Computed values

| Crystal | Space group | Case | Method | Result |
|---|---|---|---|---|
| HMgP | C2 | - | HSE06 | formation energy -0.43 eV per atom |
| NdNiSi₂ (100) | Cmcm | treated as non-magnetic | r²SCAN | surface energy 1.58 J/m² |
| BiCa₁₂NaSn₄Te₁₈ | P4/mmm | - | r²SCAN | net magnetic moment 0.00 μB per atom |
| Cu₅U | F4̄3m | - | r²SCAN | net magnetic moment 0.00 μB per atom |
| LiPd2Al | Fm-3m | - | r²SCAN | volume 13.4 Å³ per atom |
| CrLa₂O₆Ru | P2₁/c | - | r²SCAN | formation energy -2.77 eV per atom |
| Cu₃Hf₃NiW₂ | I4mm | - | r²SCAN | root-mean-square Fermi velocity 4.62 10⁵ m/s |
| FO₅Sr₂TaZn | Pc | - | r2SCAN+rVV10 | density 6.70 g/cm³; cohesive energy 5.99 eV/atom |
| Ta4TeSe7S | P3m1 | - | r2SCAN+D4 | net magnetic moment 0.00 μB per atom |
| MgMoS₄ | C2/m | - | vdW-DF3-opt2 | volume 23.3 Å³ per atom |
| GeO₅V₂ (001) | Cmcm | - | r²SCAN | surface energy 0.74 J/m² |
| AuInSe₂ | R3̄m | - | r²SCAN | net magnetic moment 0.00 μB per atom |
| CsSr2LaRu4Ir4Si4As4 | P4/mmm | - | r²SCAN | shear modulus 55 GPa; Young's modulus 136 GPa |
| HS₂Sc | I4₁md | - | the study of doping limits (r2SCAN, against HSE06's band edges) | n-type doping limit below the conduction-band bottom 1.20 eV |
| AcIrSe₃ | Pnma | - | r²SCAN | volume 23.6 Å³ per atom |
| Sr2AuO2Cl | R-3m | - | HSE06 | calculated least direct gap 3.90 eV; calculated band gap with spin-orbit coupling 3.73 eV |
| F₅RbSi | C2 | - | HSE06 | calculated least direct gap 7.85 eV |
| N₃Ni₈Zn₂ (010) | Cmmm | - | RPBE | adsorption energy of COOH by RPBE -0.05 eV; adsorption energy of HCOO by RPBE -0.11 eV; adsorption energy of COOH less that of HCOO by RPBE 0.06 eV |
| Y2Mg2NiCuBi4 | R3m | - | HSE06+D3 | volume 23.5 Å³ per atom |
| Ho2Ni2Cu | Immm | - | r²SCAN | formation energy -0.41 eV per atom |
| Hf4TaN4 | I4/m | (001) surface | r²SCAN | work function 2.92 eV |
| Ni₁₆Sb₂Sn₁₄Zr₁₅ | I4̄2m | - | r²SCAN | mean energy of a set of vacancies 2.54 eV |
| B₂KO₆SrY | R3m | - | r2SCAN+U, at the ground state's structure | estimated depth of Ce³⁺'s 5d level below the conduction band 0.24 eV |
| Cd₃GeMgS₆ | Cc | - | the study of doping limits (r2SCAN, against HSE06's band edges) | n-type doping limit below the conduction-band bottom 0.27 eV |